SnS monolayer (SnS structure type), in a form with no polar shift, on its own relaxed lattice
functional: r2SCAN+rVV10
remark: not checked against measurements
energy relative to the polar form: 45.66 meV per 4-atom cell

an SnS-type monolayer of GeS, at -2% biaxial strain, in a form with no polar shift, on the polar form's lattice
functional: r²SCAN
remark: not checked against measurements; the gap closes away from the polar form, so it's sensitive to the k-mesh
energy relative to the polar form: 913.40 meV per 4-atom cell

single layer of SnS-type GeSe, in a form with the polar displacement turned along the zigzag axis, on the polar form's lattice
functional: LDA
remark: not checked against measurements
energy relative to the polar form: 19.87 meV per 4-atom cell

single layer of SnS-type SnSe, at +4% strain along the zigzag axis with the other axis held, in a form with the cell's two metals shifted opposite ways, on the polar form's lattice
functional: r²SCAN
remark: not checked against measurements
energy relative to the polar form: 84.51 meV per 4-atom cell

single layer of SnS-type SnTe, at +4% strain along the zigzag axis with the other axis held, in a form with no polar shift, on the polar form's lattice
functional: HSE06 on r2SCAN+rVV10 geometries
remark: not checked against measurements
energy relative to the polar form: 27.63 meV per 4-atom cell